First-principles data

Crystal & Space group & Functional & Shortest distance from Y to its first shell of neighbours [Å] & Longest distance from Y to its first shell of neighbours [Å] \\
\hline
Y$_{6}$C$_{2}$N & C2/m & r²SCAN & 2.430 & 2.523 \\